Computed values

## MnRu2O6 (P42/mnm), (103) surface
r2SCAN results
surface energy: 1.66 J/m2

## SbSe2 (P-3m1, trigonal), NM calculation
r2SCAN+rVV10 results
formation energy: -0.18 eV/atom